{"compound": "a free-standing (-111) film of 5 cation layers cut from monoclinic (P21/c) HfO2", "system": "with 2 H2O taken up on each face per 44 Å² cell", "method": "one-shot HSE06 on r²SCAN+rVV10 orbitals and geometries", "remark": "not checked against measurements; sensitive to the arrangement of H", "Δ(E_vac − E_VBM) relative to the bare film (bulk VBM, mean of the two faces) [eV]": -0.74}
{"compound": "T-phase (P42/nmc) ZrO2 (110) film with 6 layers of metal ions and vacuum on both sides", "system": "HF adsorbed on both surfaces at 2 per 26 Å² each, indexed to lattice parameters 3.6, 3.6 and 5.2 Å", "method": "one-shot HSE06 on r²SCAN+rVV10 orbitals and geometries", "remark": "not checked against measurements; sensitive to the arrangement of H", "Δ(E_vac − E_VBM) relative to the bare film (bulk VBM, mean of the two faces) [eV]": -0.52}